Relaxed structures from a DFT study of these cases:
- Fe on In's site with added H near the interface of amorphous HfO2 on amorphous In2O3
- Fe on In's site near the interface of amorphous HfO2 on amorphous In2O3

They can include metastable forms and reference structures, such as a clean host or a free molecule. Learned potentials proposed many of the starting structures, and made any amorphous part.

A periodic cell (FeHf40In51O158, charge +2, net moment 3 μB), relaxed in HSE06:
250
Lattice="11 0 0 0 11 0 0 0 26.2338" pbc="T T T"
O 10.891 9.506 0.053
Hf 5.453 5.573 0.268
O 9.511 7.207 0.343
Hf 7.712 8.153 0.258
O 5.803 9.498 0.293
O 10.959 4.543 0.417
In 9.843 0.248 0.622
O 1.071 0.858 0.57
O 3.768 6.519 0.574
O 7.749 0.852 0.737
In 1.717 5.708 0.72
O 2.703 3.692 0.997
O 2.762 9.719 1.139
In 5.741 0.382 1.397
In 0.764 2.89 1.384
In 4.277 8.344 1.433
O 3.794 1.31 1.607
O 6.42 7.229 1.642
O 8.631 9.352 1.738
O 9.921 1.971 1.896
In 10.685 8.389 1.946
In 7.959 2.845 1.996
O 5.545 4.678 2.047
O 1.445 7.3 2.159
In 2.132 0.191 2.468
O 6.12 2.078 2.62
In 4.21 3.123 2.671
O 0.991 4.804 2.888
O 8.25 4.672 3.115
O 0.208 10.229 3.122
O 1.36 1.992 3.291
O 5.658 10.261 3.271
In 6.519 5.963 3.377
O 4.197 7.622 3.431
In 7.47 9.231 3.404
In 10.152 5.394 3.612
In 2.356 6.52 3.832
O 9.991 7.483 3.773
In 10.312 1.458 3.925
O 8.272 1.962 4.058
O 3.479 4.553 4.156
O 7.15 7.572 4.508
O 2.685 10.613 4.534
In 6.351 0.997 4.561
O 4.377 2.05 4.642
In 1.569 3.652 4.633
O 10.419 3.472 4.79
In 4.22 9.111 4.907
O 7.86 10.431 5.049
In 0.805 9.652 5.071
In 8.251 3.659 5.326
O 6.366 5.038 5.337
O 2.239 8.102 5.363
O 1.277 5.629 5.569
O 10.72 0.525 5.724
O 9.186 5.539 5.682
In 8.945 7.575 5.667
In 4.756 3.771 5.788
In 3.241 0.939 6.136
O 6.741 2.445 6.186
O 5.103 10.737 6.201
O 1.872 2.611 6.415
O 10.358 8.941 6.492
O 4.653 7.991 6.717
In 9.016 10.622 6.704
In 10.739 4.975 6.967
In 6.048 6.393 6.971
In 2.61 6.757 7.019
O 4.19 5.283 7.215
O 7.528 7.942 7.212
In 0.369 1.669 7.527
O 4.257 2.435 7.458
O 9.741 3.168 7.549
O 1.946 10.97 7.621
In 6.084 1.505 7.884
In 5.726 9.449 7.903
O 1.528 5.038 8.149
O 7.478 10.863 8.219
O 10.03 6.449 8.318
O 10.219 0.145 8.399
In 2.961 3.659 8.521
O 7.242 5.319 8.576
O 1.693 7.701 8.607
In 0.441 9.322 8.556
O 4.787 0.122 9.009
In 8.254 7.264 9.085
O 6.022 7.935 9.323
O 1.514 2.236 9.372
In 8.711 3.615 9.364
In 2.703 0.428 9.595
O 6.692 2.555 9.577
In 0.639 6.093 9.698
O 9.616 8.899 9.691
In 8.839 10.945 9.999
In 6.008 4.638 10.099
O 4.049 4.224 10.169
O 10.353 4.502 10.236
O 1.395 10.044 10.379
O 9.35 1.93 10.646
In 5.572 0.885 10.853
O 4.072 8.423 10.952
In 0.362 2.897 11.119
Fe 5.718 8.174 11.096
O 6.356 9.87 11.051
O 7.773 7.503 11.164
O 3.619 1.207 11.328
O 7.63 4.418 11.436
O 0.593 7.238 11.435
O 1.671 4.803 11.513
O 5.482 6.268 11.468
In 9.724 8.3 11.77
In 2.024 8.755 11.826
In 3.65 5.254 12.005
O 8.967 10.276 12.007
O 6.866 1.15 12.353
In 8.285 2.705 12.465
O 1.004 1.638 12.741
In 7.443 6.13 12.707
O 10.231 3.688 12.922
In 0.171 5.529 12.884
O 5.896 8.4 12.99
In 3.037 2.199 13.083
O 4.506 3.662 13.129
In 7.103 10.186 13.168
O 9.441 6.815 13.28
O 0.229 9.054 13.266
O 3.165 9.1 13.48
In 10.218 10.809 13.619
O 3.617 6.225 13.886
O 9.276 1.572 14.013
O 1.653 3.896 14.182
O 7.239 3.335 14.264
O 6.413 5.924 14.471
O 3.682 0.94 14.589
Hf 0.164 2.618 14.558
Hf 4.495 8.001 14.604
O 8.833 9.341 14.589
O 0.647 6.297 14.787
In 2.23 10.388 14.796
Hf 5.464 4.091 14.879
O 6.904 0.234 15.084
O 0.52 0.511 15.143
Hf 10.429 7.927 15.135
Hf 2.401 5.445 15.459
O 6.26 8.379 15.539
Hf 7.999 2.067 15.677
O 9.709 3.494 15.716
O 1.195 8.776 15.697
O 3.62 3.829 15.894
O 3.852 9.666 16.044
O 9.051 6.381 16.127
Hf 4.936 0.532 16.206
O 3.422 7.111 16.238
O 5.93 2.466 16.298
Hf 7.07 6.761 16.42
Hf 8.05 9.904 16.474
O 9.196 0.631 16.581
O 0.989 2.429 16.557
O 5.763 5.192 16.701
O 9.885 8.925 16.9
Hf 9.364 4.674 17.281
Hf 2.361 8.492 17.329
Hf 0.156 0.807 17.409
O 1.814 5.025 17.353
O 8.067 3.126 17.52
O 6.305 10.698 17.468
O 3.64 1.072 17.602
Hf 2.619 3.097 17.642
O 7.476 8.286 17.684
O 1.413 10.312 17.915
Hf 6.3 3.895 18.079
O 0.787 7.421 18.1
O 7.65 5.552 18.273
O 4.446 3.344 18.563
O 10.642 4.431 18.737
O 8.562 10.185 18.818
O 1.52 1.643 18.933
Hf 10.149 8.569 18.947
O 10.092 1.53 19.014
Hf 6.593 9.617 19.126
O 3.21 9.002 19.162
Hf 1.262 5.783 19.332
Hf 2.938 0.1 19.395
O 5.82 7.828 19.51
O 2.162 3.854 19.612
O 3.181 6.24 19.601
O 9.035 7.236 19.875
O 4.985 10.693 19.902
Hf 0.252 2.909 20.119
O 6.138 4.441 20.111
Hf 7.146 6.384 20.25
O 10.568 9.942 20.34
Hf 8.974 0.525 20.414
Hf 4.113 3.614 20.531
O 7.234 1.765 20.585
O 0.46 7.475 20.576
Hf 4.025 7.64 20.57
O 3.677 1.65 20.792
O 7.22 10.21 21.048
O 0.313 4.906 21.136
O 1.99 10.682 21.231
O 9.624 2.423 21.321
O 8.455 5.111 21.288
Hf 5.659 0.733 21.53
O 5.465 6.603 21.583
Hf 7.464 3.458 21.834
Hf 0.881 9.074 21.814
Hf 9.911 6.522 21.85
O 1.125 2.445 21.967
O 3.227 4.676 21.964
O 7.819 7.541 22.019
O 5.4 2.809 22.135
O 2.77 8.018 22.102
O 9.314 0.095 22.377
O 10.017 8.495 22.672
O 4.29 10.906 22.74
Hf 2.523 1.053 22.809
Hf 8.049 9.532 22.902
Hf 1.343 4.434 22.979
O 6.484 4.747 23.208
O 0.667 6.444 23.151
Hf 10.265 1.737 23.261
Hf 6.509 6.769 23.424
O 6.803 0.278 23.519
O 8.248 2.735 23.498
Hf 4.45 4.376 23.615
O 6.165 8.803 23.65
O 0.854 0.538 23.78
O 3.035 2.794 23.813
O 9.246 6.241 23.933
O 1.146 8.979 23.9
O 10.795 3.609 23.972
O 4.613 6.39 24.124
Hf 2.614 7.269 24.088
O 2.524 5.197 24.439
Hf 5.037 10.284 24.555
Hf 10.453 7.846 24.737
O 8.574 8.989 24.824
O 3.166 0.438 24.875
O 9.398 1.079 25.003
O 3.508 8.913 24.953
Hf 7.469 1.723 25.087
In 9.435 4.644 25.27
O 4.975 3.889 25.522
O 6.912 6.553 25.462
O 5.512 1.122 25.581
O 1.221 7.245 25.626
Hf 1.788 10.131 25.565
In 3.571 2.253 25.881
O 7.918 3.515 26.164

A periodic cell (FeHf40In51O158, charge +2, net moment 5 μB), relaxed in HSE06:
250
Lattice="11 0 0 0 11 0 0 0 26.2338" pbc="T T T"
Hf 5.348 5.522 0.135
O 10.885 9.512 0.054
O 9.497 7.222 0.331
Hf 7.725 8.212 0.293
O 5.795 9.508 0.295
O 1.097 0.853 0.548
O 10.959 4.549 0.489
In 9.807 0.232 0.621
O 3.755 6.538 0.632
O 7.728 0.883 0.758
In 1.692 5.755 0.796
O 2.727 3.705 0.95
O 2.799 9.753 1.129
In 0.799 2.845 1.317
In 5.753 0.381 1.427
In 4.299 8.364 1.466
O 3.827 1.333 1.617
O 8.663 9.413 1.785
O 9.94 1.95 1.89
O 5.627 4.727 1.936
O 6.564 7.507 1.911
In 7.992 2.851 1.981
In 10.654 8.439 1.985
O 1.428 7.41 2.15
In 2.172 0.188 2.489
In 4.28 3.165 2.576
O 6.154 2.104 2.675
O 8.416 4.747 2.782
O 1.152 4.922 2.942
O 1.411 2.019 3.234
O 0.239 10.276 3.162
In 6.738 5.874 3.291
O 5.667 10.266 3.312
O 4.123 7.656 3.443
In 7.377 9.063 3.41
In 10.208 5.311 3.589
O 10.002 7.42 3.755
In 10.372 1.455 3.904
In 2.285 6.631 3.856
O 8.338 2.043 4.145
O 3.655 4.393 4.138
In 6.466 0.969 4.575
In 1.724 3.62 4.624
O 2.716 10.625 4.553
O 7.173 7.417 4.661
O 4.496 1.853 4.843
O 10.575 3.467 4.765
In 4.197 9.077 4.957
O 7.87 10.37 5.027
In 0.84 9.724 5.134
O 6.591 4.81 5.208
O 2.226 8.14 5.436
O 1.499 5.586 5.611
O 10.73 0.568 5.732
In 8.432 3.497 5.654
In 4.936 3.642 5.723
O 9.3 5.483 5.671
In 9.082 7.533 5.668
In 3.289 0.824 6.258
O 6.75 2.276 6.35
O 2.029 2.599 6.445
O 5.051 10.477 6.429
O 10.369 8.969 6.481
O 4.695 7.682 6.606
In 6.276 6.282 6.693
In 9.015 10.6 6.712
In 10.92 4.946 6.955
In 2.746 6.716 7.063
O 4.424 4.968 7.227
O 7.598 7.936 7.254
In 0.442 1.664 7.529
O 9.733 3.196 7.453
O 1.907 10.903 7.637
In 5.785 9.108 7.924
In 6.101 1.237 8.05
O 4.098 1.788 8.083
O 10.326 6.539 8.139
O 1.734 5.029 8.183
O 7.481 10.67 8.294
O 10.198 0.208 8.366
O 7.448 5.359 8.379
In 3.144 3.604 8.555
O 1.803 7.724 8.608
In 0.576 9.389 8.597
In 8.605 7.242 8.959
O 1.516 2.275 9.332
In 8.608 3.634 9.336
O 6.766 2.589 9.4
O 5.688 7.61 9.365
O 4.831 10.465 9.393
In 2.865 0.528 9.642
In 0.792 6.094 9.708
O 9.721 8.987 9.707
In 6.058 5.563 9.889
In 8.869 10.995 9.997
O 4.381 4.33 10.149
O 10.341 4.51 10.06
O 1.519 10.136 10.387
O 9.384 1.945 10.639
O 5.213 10.027 10.715
O 8.091 7.092 10.931
In 0.356 2.939 11.031
In 5.458 2.677 11.115
O 3.654 1.648 11.218
O 3.313 7.41 11.246
Fe 5.059 8.132 11.162
O 7.386 4.293 11.316
O 0.372 7.179 11.412
O 1.679 4.777 11.472
O 5.602 6.297 11.782
In 9.572 8.289 11.789
In 1.812 8.711 11.834
In 3.623 5.443 11.991
O 8.587 10.231 11.991
O 6.739 1.376 12.055
In 8.321 2.729 12.41
O 0.935 1.722 12.707
In 7.541 5.997 12.665
O 10.165 3.761 12.868
In 0.146 5.571 12.862
In 6.625 10.557 12.927
O 4.533 3.664 12.971
O 5.621 8.792 12.954
In 2.917 2.309 13.083
O 0.072 9.129 13.164
O 9.392 6.826 13.379
O 2.983 9.084 13.496
In 9.94 10.752 13.665
O 9.194 1.604 13.967
O 3.902 6.05 14.099
O 7.119 3.332 14.17
O 1.59 3.932 14.168
O 3.599 0.981 14.529
Hf 0.086 2.631 14.511
O 6.665 5.884 14.522
Hf 4.401 8.101 14.627
O 0.711 6.385 14.706
O 8.807 9.262 14.679
In 2.111 10.449 14.734
Hf 5.392 4.245 14.808
O 6.802 0.301 14.985
O 0.38 0.533 15.087
Hf 10.352 7.912 15.192
Hf 2.382 5.47 15.477
Hf 7.888 2.138 15.627
O 6.134 8.352 15.564
O 9.621 3.535 15.668
O 1.083 8.854 15.688
O 3.562 3.814 15.854
O 3.761 9.739 16.013
Hf 4.851 0.596 16.161
O 9.107 6.436 16.219
O 3.276 7.194 16.233
O 5.852 2.544 16.256
Hf 7.047 6.781 16.395
Hf 7.986 9.943 16.442
O 9.086 0.686 16.531
O 0.902 2.433 16.52
O 5.651 5.289 16.675
O 9.852 9.043 16.957
Hf 9.315 4.679 17.28
O 1.765 5.037 17.348
Hf 2.25 8.558 17.314
Hf 0.052 0.815 17.371
O 6.222 10.724 17.407
O 7.977 3.165 17.486
O 3.569 1.108 17.579
Hf 2.544 3.094 17.612
O 7.449 8.335 17.662
O 1.351 10.368 17.915
Hf 6.207 3.954 18.018
O 0.713 7.445 18.103
O 7.584 5.581 18.241
O 4.371 3.373 18.527
O 10.592 4.44 18.734
O 8.476 10.241 18.824
O 1.448 1.666 18.909
Hf 10.064 8.59 18.946
O 10.021 1.548 18.993
Hf 6.526 9.649 19.086
O 3.14 9.017 19.162
Hf 1.213 5.801 19.328
Hf 2.868 0.119 19.373
O 5.776 7.848 19.511
O 2.101 3.864 19.596
O 3.136 6.242 19.617
O 8.97 7.239 19.878
O 4.926 10.728 19.862
Hf 0.197 2.919 20.102
O 6.069 4.468 20.077
Hf 7.082 6.397 20.252
O 10.503 9.952 20.339
Hf 8.912 0.544 20.407
Hf 4.05 3.629 20.49
O 7.18 1.771 20.579
O 0.405 7.48 20.591
Hf 3.981 7.654 20.568
O 3.616 1.663 20.778
O 7.143 10.213 21.045
O 0.266 4.92 21.131
O 1.937 10.689 21.216
O 9.572 2.441 21.31
O 8.402 5.119 21.279
Hf 5.598 0.739 21.502
O 5.425 6.632 21.627
Hf 7.423 3.459 21.817
Hf 9.849 6.536 21.847
Hf 0.827 9.084 21.81
O 3.168 4.679 21.934
O 1.063 2.454 21.966
O 7.783 7.548 22.025
O 5.347 2.834 22.106
O 2.718 8.004 22.105
O 9.26 0.109 22.372
O 9.974 8.508 22.68
O 4.254 10.897 22.723
Hf 2.476 1.052 22.789
Hf 8 9.546 22.899
Hf 1.282 4.439 22.97
O 6.466 4.745 23.216
O 0.561 6.431 23.187
Hf 10.219 1.745 23.253
O 6.757 0.267 23.522
O 8.195 2.7 23.465
Hf 4.411 4.365 23.547
Hf 6.537 6.754 23.466
O 6.145 8.781 23.675
O 0.81 0.536 23.76
O 2.998 2.787 23.789
O 1.122 8.97 23.901
O 10.746 3.619 23.998
O 9.121 6.262 23.954
Hf 2.588 7.272 24.09
O 4.632 6.345 24.209
O 2.51 5.205 24.384
Hf 5.02 10.282 24.546
Hf 10.425 7.854 24.737
O 3.141 0.424 24.847
O 8.556 9.03 24.837
O 3.493 8.898 24.95
O 9.367 1.082 25.007
Hf 7.44 1.731 25.08
In 9.433 4.688 25.324
O 4.954 3.822 25.446
O 5.493 1.103 25.595
O 6.847 6.606 25.583
O 1.204 7.229 25.623
Hf 1.78 10.12 25.572
In 3.552 2.22 25.849
O 7.914 3.507 26.126

A periodic cell (FeHf40In51O158, charge +1, net moment 4 μB), relaxed in HSE06:
250
Lattice="11 0 0 0 11 0 0 0 26.2338" pbc="T T T"
O 10.882 9.511 0.051
Hf 5.505 5.549 0.327
O 9.512 7.194 0.317
Hf 7.714 8.149 0.256
O 5.8 9.482 0.294
O 10.993 4.55 0.407
In 9.852 0.26 0.61
O 1.077 0.859 0.571
O 3.819 6.501 0.583
O 7.76 0.848 0.726
In 1.752 5.715 0.666
O 2.727 3.689 1
O 2.765 9.712 1.126
In 5.763 0.366 1.401
In 0.783 2.903 1.396
In 4.281 8.34 1.435
O 3.812 1.297 1.614
O 6.475 7.198 1.671
O 8.635 9.331 1.742
O 9.93 1.975 1.893
In 10.689 8.373 1.946
In 7.978 2.862 2.018
O 5.587 4.649 2.093
O 1.454 7.283 2.136
In 2.143 0.178 2.464
O 6.15 2.055 2.621
In 4.232 3.098 2.686
O 1.021 4.795 2.892
O 8.322 4.715 3.003
O 0.222 10.214 3.114
O 1.381 1.98 3.282
O 5.69 10.239 3.266
In 6.616 5.912 3.413
O 4.191 7.629 3.423
In 7.484 9.181 3.414
In 10.179 5.375 3.633
In 2.365 6.506 3.818
O 9.999 7.475 3.785
In 10.329 1.447 3.913
O 8.295 1.993 4.088
O 3.514 4.524 4.162
O 2.698 10.592 4.524
In 6.387 0.974 4.555
O 4.412 2.011 4.644
In 1.598 3.642 4.633
O 7.163 7.546 4.555
O 10.459 3.449 4.776
In 4.233 9.084 4.927
O 7.886 10.417 5.036
In 0.815 9.635 5.068
O 6.443 4.967 5.367
O 2.252 8.088 5.36
In 8.355 3.565 5.513
O 1.3 5.617 5.562
O 10.724 0.505 5.704
O 9.225 5.511 5.687
In 8.961 7.543 5.708
In 4.802 3.724 5.79
In 3.261 0.902 6.131
O 6.762 2.362 6.22
O 5.116 10.679 6.214
O 1.892 2.58 6.395
O 10.358 8.931 6.486
O 4.67 7.925 6.724
In 9.018 10.603 6.709
In 10.783 4.981 7.001
In 6.069 6.319 7.012
In 2.651 6.735 7.016
O 4.216 5.227 7.191
O 7.523 7.889 7.278
O 9.673 3.157 7.449
In 0.389 1.653 7.493
O 4.265 2.383 7.461
O 1.943 10.935 7.59
In 6.067 1.4 7.88
In 5.736 9.344 7.963
O 1.583 5.029 8.133
O 7.481 10.783 8.248
O 10.101 6.485 8.293
O 10.232 0.16 8.365
In 3.004 3.64 8.533
In 0.453 9.292 8.549
O 7.268 5.248 8.574
O 1.719 7.689 8.582
O 4.765 0.025 8.992
In 8.315 7.193 9.11
O 1.53 2.219 9.333
In 8.714 3.551 9.353
O 5.885 7.828 9.415
In 2.684 0.406 9.569
O 6.674 2.462 9.57
In 0.715 6.076 9.715
O 9.646 8.924 9.665
O 10.442 4.413 10.032
In 8.898 10.921 9.995
In 6.041 4.552 10.13
O 4.06 4.293 10.15
O 1.419 10.007 10.375
O 9.388 1.884 10.63
In 5.571 0.803 10.82
In 0.398 2.93 11.105
O 8.034 7.333 11.143
O 6.104 9.749 11.147
Fe 5.596 7.998 11.201
O 3.633 1.212 11.261
O 7.764 4.311 11.332
O 3.65 7.516 11.275
O 0.527 7.188 11.443
O 1.684 4.797 11.526
O 5.738 6.102 11.579
In 9.763 8.29 11.784
In 2.03 8.662 11.813
In 3.667 5.478 11.938
O 8.905 10.234 12.011
O 6.861 1.072 12.314
In 8.275 2.621 12.422
O 1.076 1.741 12.743
In 7.631 6.002 12.695
O 10.212 3.71 12.869
In 3.098 2.243 12.994
In 0.234 5.526 12.956
O 4.472 3.74 13.053
O 5.864 8.294 13.065
In 7.027 10.117 13.153
O 0.211 9.086 13.267
O 9.519 6.818 13.394
O 3.159 9.144 13.494
In 10.124 10.781 13.669
O 9.26 1.591 13.993
O 3.926 6.086 14.107
O 7.137 3.292 14.16
O 1.538 4.04 14.247
Hf 0.142 2.653 14.532
O 6.734 5.853 14.536
O 3.672 1 14.557
O 8.767 9.332 14.609
Hf 4.443 8.051 14.666
In 2.207 10.459 14.743
Hf 5.415 4.226 14.795
O 0.781 6.456 14.774
O 6.859 0.257 15.072
O 0.482 0.558 15.114
Hf 10.438 7.949 15.152
Hf 2.434 5.48 15.513
Hf 7.938 2.138 15.63
O 6.181 8.371 15.614
O 9.654 3.55 15.666
O 1.165 8.893 15.702
O 3.593 3.821 15.894
O 3.81 9.754 16.062
Hf 4.903 0.594 16.185
O 9.154 6.452 16.219
O 5.894 2.545 16.272
O 3.339 7.2 16.283
Hf 7.103 6.783 16.406
Hf 8.031 9.978 16.478
O 9.148 0.71 16.555
O 0.932 2.463 16.558
O 5.685 5.303 16.678
O 9.911 9.087 16.896
Hf 9.359 4.693 17.274
Hf 2.293 8.579 17.332
Hf 0.102 0.835 17.394
O 1.8 5.053 17.379
O 8.017 3.18 17.483
O 6.263 10.729 17.46
O 3.618 1.125 17.607
Hf 2.585 3.114 17.64
O 7.564 8.337 17.687
O 1.393 10.39 17.941
Hf 6.236 3.96 18.009
O 0.733 7.469 18.096
O 7.623 5.588 18.237
O 4.408 3.392 18.56
O 10.623 4.456 18.745
O 8.521 10.27 18.813
O 1.491 1.689 18.934
Hf 10.065 8.601 18.905
O 10.064 1.569 19.011
Hf 6.572 9.654 19.112
O 3.171 9.05 19.171
Hf 1.235 5.822 19.333
Hf 2.91 0.148 19.39
O 5.805 7.853 19.454
O 2.138 3.89 19.628
O 3.155 6.271 19.609
O 9.006 7.248 19.881
O 4.963 10.719 19.904
Hf 0.235 2.941 20.119
O 6.118 4.468 20.081
Hf 7.12 6.403 20.228
O 10.527 9.949 20.312
Hf 8.953 0.562 20.416
Hf 4.093 3.656 20.526
Hf 4.009 7.686 20.538
O 7.217 1.786 20.601
O 0.433 7.484 20.579
O 3.661 1.686 20.79
O 7.197 10.23 21.048
O 0.287 4.93 21.147
O 1.95 10.73 21.229
O 9.609 2.45 21.324
O 8.428 5.133 21.278
Hf 5.637 0.76 21.525
O 5.456 6.647 21.545
Hf 7.438 3.486 21.831
Hf 9.886 6.543 21.841
Hf 0.851 9.1 21.783
O 1.108 2.476 21.978
O 3.204 4.702 21.978
O 7.801 7.562 22.023
O 5.379 2.841 22.132
O 2.751 8.062 22.069
O 9.308 0.115 22.376
O 10.001 8.515 22.663
O 4.273 10.933 22.741
Hf 2.502 1.079 22.813
Hf 8.037 9.551 22.897
Hf 1.322 4.459 22.986
O 0.664 6.474 23.149
O 6.456 4.78 23.199
Hf 10.251 1.768 23.259
Hf 6.465 6.802 23.404
O 6.79 0.301 23.523
O 8.223 2.755 23.492
Hf 4.429 4.4 23.625
O 6.15 8.833 23.641
O 0.84 0.577 23.795
O 3.028 2.812 23.826
O 9.253 6.255 23.93
O 1.13 9.015 23.874
O 10.771 3.638 23.976
O 4.56 6.431 24.039
Hf 2.597 7.298 24.045
O 2.498 5.22 24.465
Hf 5.026 10.305 24.55
Hf 10.451 7.864 24.721
O 8.566 9.001 24.82
O 3.158 0.45 24.88
O 3.498 8.929 24.929
O 9.393 1.109 25.001
Hf 7.464 1.744 25.089
In 9.436 4.683 25.298
O 6.875 6.575 25.448
O 4.982 3.912 25.527
O 5.511 1.131 25.594
O 1.234 7.294 25.617
Hf 1.782 10.131 25.56
In 3.58 2.256 25.889
O 7.91 3.54 26.17

A periodic cell (FeHf40In51O158, net moment 5 μB), relaxed in HSE06:
250
Lattice="11 0 0 0 11 0 0 0 26.2338" pbc="T T T"
O 10.893 9.515 0.049
Hf 7.711 8.164 0.248
Hf 5.472 5.592 0.311
O 9.511 7.204 0.318
O 5.814 9.509 0.269
O 10.981 4.555 0.406
In 9.842 0.256 0.623
O 1.068 0.868 0.571
O 3.791 6.549 0.571
O 7.751 0.859 0.726
In 1.733 5.728 0.715
O 2.709 3.711 1
O 2.779 9.729 1.131
In 5.742 0.4 1.38
In 0.765 2.911 1.406
In 4.305 8.368 1.468
O 3.789 1.324 1.599
O 6.43 7.244 1.653
O 8.644 9.354 1.713
O 9.911 1.98 1.895
In 7.961 2.894 2.022
In 10.686 8.383 1.955
O 5.54 4.699 2.086
O 1.458 7.307 2.157
In 2.127 0.191 2.468
O 6.12 2.091 2.6
In 4.197 3.138 2.679
O 0.999 4.806 2.882
O 8.276 4.763 2.979
O 0.209 10.217 3.109
O 5.651 10.252 3.204
O 1.359 1.991 3.288
In 6.557 5.955 3.425
O 4.191 7.639 3.446
In 7.465 9.233 3.372
In 10.149 5.372 3.624
In 2.35 6.522 3.845
O 10.002 7.469 3.774
In 10.288 1.465 3.922
O 8.257 2.049 4.077
O 3.473 4.576 4.167
In 6.332 1.007 4.529
O 7.167 7.599 4.5
O 2.667 10.598 4.51
O 4.344 2.081 4.611
In 1.568 3.656 4.646
O 10.43 3.462 4.748
In 4.216 9.107 4.943
O 7.895 10.494 4.937
In 0.796 9.643 5.08
O 6.401 5.053 5.391
O 2.235 8.095 5.371
In 8.312 3.595 5.521
O 1.261 5.623 5.579
O 10.693 0.504 5.697
O 9.217 5.505 5.685
In 8.935 7.532 5.677
In 4.783 3.778 5.789
In 3.203 0.937 6.099
O 5.086 10.772 6.115
O 6.68 2.437 6.173
O 1.811 2.58 6.411
O 10.336 8.916 6.469
O 4.654 7.989 6.727
In 8.989 10.582 6.659
In 10.749 4.964 7.027
In 2.604 6.748 7.036
In 6.019 6.358 7.128
O 4.172 5.258 7.217
O 7.56 7.865 7.243
O 4.214 2.401 7.427
O 9.637 3.126 7.425
In 0.337 1.594 7.531
O 1.887 10.925 7.557
In 5.995 1.361 7.778
In 5.765 9.334 8
O 7.403 10.78 8.025
O 1.557 5.023 8.147
O 10.053 6.439 8.344
O 10.133 0.105 8.396
In 2.951 3.61 8.537
O 7.257 5.183 8.591
O 1.65 7.681 8.595
In 0.356 9.27 8.593
O 4.711 10.981 8.921
In 8.255 7.172 9.138
In 8.7 3.474 9.346
O 5.929 7.694 9.28
O 1.518 2.156 9.35
In 2.681 0.334 9.536
O 6.634 2.411 9.496
In 0.667 6.039 9.738
O 9.583 8.863 9.725
O 10.451 4.316 9.992
In 8.666 10.804 10.023
In 6.025 4.471 10.128
O 4.041 4.176 10.169
O 1.415 9.958 10.378
O 9.312 1.801 10.633
In 5.647 0.859 10.737
O 6.751 10.105 10.724
In 0.378 2.867 11.116
O 3.679 1.079 11.232
O 7.939 7.3 11.204
Fe 5.557 7.786 11.154
O 7.781 4.229 11.305
O 3.628 7.423 11.253
O 1.652 4.773 11.52
O 0.474 7.162 11.457
O 5.718 5.919 11.654
In 9.701 8.263 11.848
In 2.005 8.596 11.807
In 3.635 5.381 11.949
O 8.987 10.253 12.126
In 8.284 2.559 12.434
O 6.666 1.227 12.47
In 7.672 5.864 12.7
O 1.132 1.74 12.761
In 3.183 2.118 12.935
O 10.22 3.672 12.865
O 5.747 8.608 12.93
In 0.24 5.502 12.987
In 7.034 10.236 13.029
O 4.452 3.686 13.089
O 0.204 9.014 13.325
O 9.51 6.742 13.409
O 3.101 9.091 13.49
In 10.151 10.739 13.762
O 9.285 1.578 14.022
O 3.933 6.083 14.089
O 7.215 3.391 14.201
O 1.511 4.08 14.278
Hf 0.175 2.648 14.536
O 6.671 5.928 14.499
O 3.703 0.958 14.558
Hf 4.498 8.062 14.595
O 8.819 9.279 14.684
Hf 5.426 4.237 14.79
O 0.805 6.472 14.792
In 2.231 10.434 14.75
O 6.919 0.276 15.099
O 0.526 0.555 15.138
Hf 10.462 7.944 15.192
Hf 2.457 5.5 15.517
Hf 7.964 2.137 15.633
O 6.206 8.385 15.573
O 9.698 3.546 15.689
O 1.176 8.911 15.755
O 3.609 3.831 15.902
O 3.846 9.744 16.051
Hf 4.944 0.588 16.18
O 9.153 6.44 16.222
O 5.91 2.551 16.258
O 3.381 7.21 16.268
Hf 7.11 6.801 16.385
Hf 8.058 9.974 16.49
O 9.189 0.706 16.575
O 0.967 2.457 16.569
O 5.716 5.302 16.671
O 9.931 9.061 16.961
Hf 9.375 4.692 17.281
Hf 2.356 8.578 17.332
Hf 0.138 0.831 17.409
O 1.833 5.06 17.392
O 8.036 3.175 17.493
O 6.285 10.741 17.474
O 3.643 1.117 17.602
Hf 2.615 3.117 17.634
O 7.516 8.341 17.681
Hf 6.259 3.962 18.007
O 1.416 10.377 17.984
O 0.792 7.467 18.113
O 7.636 5.59 18.245
O 4.436 3.386 18.564
O 10.647 4.46 18.748
O 8.546 10.252 18.84
O 1.518 1.689 18.945
Hf 10.147 8.608 18.949
O 10.09 1.568 19.021
Hf 6.592 9.658 19.118
O 3.219 9.045 19.185
Hf 1.27 5.82 19.333
Hf 2.939 0.15 19.394
O 5.827 7.863 19.499
O 2.163 3.889 19.631
O 3.192 6.261 19.629
O 9.043 7.252 19.876
O 4.988 10.74 19.906
Hf 0.258 2.945 20.12
O 6.142 4.471 20.083
Hf 7.148 6.407 20.22
Hf 8.973 0.566 20.424
O 10.559 9.975 20.354
Hf 4.115 3.664 20.528
O 7.239 1.795 20.606
O 0.464 7.509 20.589
Hf 4.033 7.679 20.567
O 3.678 1.696 20.8
O 0.311 4.943 21.146
O 7.209 10.241 21.058
O 1.988 10.725 21.239
O 9.629 2.461 21.328
O 8.448 5.144 21.287
Hf 5.657 0.769 21.53
O 5.479 6.625 21.564
Hf 7.46 3.493 21.834
Hf 9.907 6.556 21.845
Hf 0.882 9.111 21.813
O 1.126 2.483 21.98
O 3.223 4.705 21.979
O 7.822 7.576 22.015
O 5.4 2.851 22.136
O 2.775 8.056 22.098
O 9.312 0.129 22.387
O 10.019 8.526 22.674
O 4.292 10.942 22.743
Hf 2.522 1.086 22.813
Hf 8.048 9.56 22.899
Hf 1.338 4.468 22.986
O 6.483 4.776 23.216
O 0.668 6.479 23.159
Hf 10.264 1.775 23.265
Hf 6.504 6.797 23.407
O 6.805 0.301 23.531
O 8.241 2.756 23.493
Hf 4.449 4.408 23.626
O 6.161 8.83 23.637
O 0.852 0.572 23.78
O 3.041 2.821 23.826
O 9.246 6.266 23.926
O 1.147 9.012 23.897
O 10.784 3.648 23.975
O 4.597 6.431 24.075
Hf 2.616 7.298 24.079
O 2.52 5.224 24.454
Hf 5.039 10.308 24.554
Hf 10.459 7.87 24.733
O 8.573 9.01 24.821
O 3.164 0.46 24.878
O 3.509 8.941 24.936
O 9.407 1.114 25.009
Hf 7.475 1.75 25.093
In 9.434 4.691 25.292
O 4.975 3.929 25.536
O 6.896 6.573 25.454
O 5.51 1.155 25.576
O 1.231 7.276 25.628
Hf 1.794 10.146 25.573
In 3.574 2.276 25.886
O 7.917 3.541 26.164
